First-principles data

| compound | space group | system | method | remark | result |
|---|---|---|---|---|---|
| ruthenium aluminide | Pm-3m | V_Al–N complex, N with 1 Al and 4 Ru neighbors, one Ru leaving its site to form the antisite Ru_Al | r2SCAN | - | N Bader charge -1.31 e; V_Bader(N) 9.4 Å3 |
| clean (100) surface of TiN | - | N atom (in C2H6N; bonded to 2 C, and to Ti of the surface) of the adsorbed product of the step SiMe3(NMe2) → SiMe3* + NMe2*, 0.86 nm⁻² coverage | r²SCAN on r²SCAN+rVV10 geometries | the product may have lower forms; the hole is probably overscreened in this small cell | q_Bader(N) with the core hole (hole charge included) -1.19 e; screening electrons gained by the adsorbate with the core hole (Bader count, which overstates charge transfer) 0.50 |
| (101) face of alpha-cristobalite (SiO2) bearing 4.9 silicon-bonded CH3 groups per square nanometer | - | N atom (in C2H6N; bonded to 2 C, and to C of the surface) of reacted Sn(NMe2)4 (split into C7H21N3Sn (with CH3 from the slab, with no bond to the surface) and C2H6N (on Si)), 0.61 nm⁻² coverage | r²SCAN on r²SCAN+rVV10 geometries | other products may be lower | net Bader charge of the nitrogen atom in the ground state -1.15 e; q_Bader(N) with the core hole (hole charge included) -1.16 e; screening electrons gained by the adsorbate with the core hole (Bader count, which overstates charge transfer) 0.34 |
| wurtzite AlN | P63mc | interstitial H, charge -1, atom: N with 4 Al at 1.84 to 1.91 Å, 2.3 Å from the defect | r2SCAN | - | net Bader charge on N in the ground state -2.38 e; change in N Bader charge relative to the perfect crystal 0.02 e |
| β-Si3N4 | P63/m | N on Si's site, charge -1, atom: N with 2 Si at 1.62 to 1.63 Å, 1.8 Å from the defect | r2SCAN | - | net Bader charge on N in the ground state -2.18 e; change in N Bader charge relative to the perfect crystal 0.13 e |
| clean α-Al2O3(0001) surface | - | N atom (bonded to 2 C, and to Al of the surface) of intact adsorbed pyridine, 0.73 nm⁻² coverage | r²SCAN on r²SCAN+rVV10 geometries | - | net Bader charge of the nitrogen atom in the ground state -1.47 e |
| Mo(110) (clean surface) | - | N atom (bonded to H and 2 C, and to Mo of the surface) of intact adsorbed pyrrole, 0.89 nm⁻² coverage | r²SCAN on r²SCAN+rVV10 geometries | - | net Bader charge of the nitrogen atom in the ground state -1.22 e; q_Bader(N) with the core hole (hole charge included) -1.21 e; screening electrons gained by the adsorbate with the core hole (Bader count, which overstates charge transfer) 0.74 |
| Ru(0001) (clean surface) | - | N atom (in C8H24N4Ta; bonded to 2 C and Ta, and to Ru of the surface; N-C 1.46 to 1.47 Å, N-Ta 2.08 Å, N-surface Ru 2.25 Å) of reacted Ta(NMe2)5 (split into C8H24N4Ta (on Ru) and C2H6N (on Ru)), 0.99 nm⁻² coverage | r²SCAN on r²SCAN+rVV10 geometries | other products may be lower | net Bader charge of the nitrogen atom in the ground state -1.21 e; q_Bader(N) with the core hole (hole charge included) -1.19 e; screening electrons gained by the adsorbate with the core hole (Bader count, which overstates charge transfer) 0.76 |
| TaN(001)/a-Al2O3/TaN(001) stack | - | N atom (bonded to 1 Al at 2.06 Å and 5 Ta at 2.21 to 2.35 Å; in the electrode's outer plane) in a stack | r2SCAN | one small model of the interface; the stack has a lower, rebuilt form | ground-state net Bader charge on the nitrogen atom -1.92 e |
| hydroxylated monoclinic HfO2(-111), with 2.3 terminal OH and 2.3 bridging OH per nm² | - | N atom (bonded to 2 C and Zr, and to Hf of the surface) of intact adsorbed ZrCp(NMe2)3, coverage 0.76 per nm² | r²SCAN on r²SCAN+rVV10 geometries | - | net Bader charge of the nitrogen atom in the ground state -1.27 e; q_Bader(N) with the core hole (hole charge included) -1.20 e; screening electrons gained by the adsorbate with the core hole (Bader count, which overstates charge transfer) 0.18 |
| Si(111), with one H on each top Si atom | - | N atom (in N2, which has no bond to the surface; bonded to N; one of 2 alike) of reacted N2O (split into N2 (with no bond to the surface) and O (on Si)), coverage 0.87 per nm² | r²SCAN on r²SCAN+rVV10 geometries | other products may be lower | net Bader charge of the nitrogen atom in the ground state -0.12 e |
| wurtzite gallium nitride | - | Ge_Ga, charge +1, atom: N with 1 Ge at 1.88 Å and 3 Ga at 1.99 to 2.00 Å, 1.9 Å from the defect | r2SCAN | - | net Bader charge on N in the ground state -1.61 e; change in N Bader charge relative to the perfect crystal 0.00 e |
| sinoite (disilicon dinitride oxide) | - | V_O-B_Si complex, in the q = -1 charge state | r2SCAN | the vacancy's electrons may be shared out unevenly | mean Bader charge on 3 N atoms at 1.9 Å from the defect centre -2.28 e; Si Bader charge (one atom, 2.3 Å from the defect center) 1.66 e; Si Bader charge (one atom, 2.9 Å from the defect center) 3.12 e; mean Bader charge on 3 Si atoms at 3.1 Å from the defect centre 3.12 e; N Bader charge (one atom, 3.2 Å from the defect center) -2.31 e; Si Bader charge (one atom, 3.2 Å from the defect center) 3.12 e |
| gaseous 1,3-diisopropyltriazene (Htriaz) | - | N atom (bonded to N and C), gas phase, single molecule | r²SCAN on r²SCAN+rVV10 geometries | - | net Bader charge of the nitrogen atom in the ground state -0.44 e; q_Bader(N) with the core hole (hole charge included) -0.69 e |
| an extra N atom in amorphous MoN | - | in one cell, at the most stable site, with nearby atoms Mo 1.99, Mo 2.12, Mo 2.18, Mo 2.21, Mo 2.26 Å away | r2SCAN | a learned potential made the glass | net Bader charge of the nitrogen atom -1.39 e; approximate partial atomic volume of nitrogen 1.5 Å3; maximum host-atom displacement d_max (found for molybdenum) 0.29 Å |
| gaseous bis(tert-butylimido)bis(dimethylamido)tungsten (W(NtBu)2(NMe2)2) | - | N atom (bonded to C and W; one of 2 alike), gas phase, single molecule | r²SCAN on r²SCAN+rVV10 geometries | - | net Bader charge of the nitrogen atom in the ground state -1.23 e; q_Bader(N) with the core hole (hole charge included) -1.12 e |
| monoclinic zirconia | - | N_O-C_O complex, charge +1, on the O site with 3 Zr at 2.05 to 2.16 Å, atom: N with 1 C at 1.28 Å and 3 Zr at 2.15 to 2.68 Å, part of the defect | r2SCAN | - | net Bader charge on N in the ground state -1.54 e |
| Al(111) (clean surface) | - | N atom (bonded to 2 C, and to Al of the surface) of intact adsorbed pyridine, 0.91 nm⁻² coverage | r²SCAN on r²SCAN+rVV10 geometries | - | net Bader charge of the nitrogen atom in the ground state -1.48 e; q_Bader(N) with the core hole (hole charge included) -1.36 e; screening electrons gained by the adsorbate with the core hole (Bader count, which overstates charge transfer) 0.99 |
| bare CoSi2(111), ending in a Si-Co-Si trilayer | - | N atom (bonded to 2 C and Zr) of intact adsorbed Zr(NMe2)4, coverage 0.91 per nm² | r²SCAN on r²SCAN+rVV10 geometries | the hole is probably overscreened in this small cell | q_Bader(N) with the core hole (hole charge included) -1.19 e; screening electrons gained by the adsorbate with the core hole (Bader count, which overstates charge transfer) 0.70 |
| Ir(111)-(2×2) with 0.25 ML of O in fcc sites | - | N atom (bonded to 2 C and Hf; N-C 1.36 to 1.46 Å, N-Hf 2.18 Å; one of 2 alike) of intact adsorbed HfCp(NMe2)3, 0.98 nm⁻² coverage | r²SCAN on r²SCAN+rVV10 geometries | - | net Bader charge of the nitrogen atom in the ground state -1.30 e; q_Bader(N) with the core hole (hole charge included) -1.23 e; screening electrons gained by the adsorbate with the core hole (Bader count, which overstates charge transfer) 0.70 |
| Rh(111) (clean surface) | - | N atom (bonded to 3 Rh of the surface) of adsorbed atomic N, 1.01 nm⁻² coverage | r²SCAN on r²SCAN+rVV10 geometries | - | net Bader charge of the nitrogen atom in the ground state -0.67 e; q_Bader(N) with the core hole (hole charge included) -0.79 e; screening electrons gained by the adsorbate with the core hole (Bader count, which overstates charge transfer) 1.12 |
| clean (001)-oriented C54 TiSi2 surface | - | N atom (bonded to 2 H and C, and to Ti of the surface) of intact adsorbed aniline, 0.64 nm⁻² coverage | r²SCAN on r²SCAN+rVV10 geometries | the thin slab distorts; the surface is metastable, as it has a lower form; a bond of the surface opens | net Bader charge of the nitrogen atom in the ground state -1.30 e; q_Bader(N) with the core hole (hole charge included) -1.30 e; screening electrons gained by the adsorbate with the core hole (Bader count, which overstates charge transfer) 0.46 |
| bare W(110) | - | N atom (in C8H22MoN4; bonded to 2 C and Mo) of reacted Mo(NMe2)4 (split into C8H22MoN4 (on W) and 2 × H (on W)), coverage 0.88 per nm² | r²SCAN on r²SCAN+rVV10 geometries | other products may be lower; a charge-transfer final state, so the main line may lie higher | q_Bader(N) with the core hole (hole charge included) -1.16 e; screening electrons gained by the adsorbate with the core hole (Bader count, which overstates charge transfer) 0.94 |